Computed values

rhombohedral Bi3SbSe6 [R-3m] / r²SCAN+rVV10 / formation energy from the elements: -0.4 eV/atom
trigonal magnesium gallium telluride MgGa2Te4 [P-3m1] / r²SCAN+rVV10 / formation energy from the elements: -0.5 eV/atom